DFT results

We ran HSE06 on LiZrIrGe (space group No. 216) and found that its volume is 15.1 Å³/atom.

When InGa2AlSb3As (space group No. 1) is calculated with PBEsol, the calculated band gap is 0.22 eV.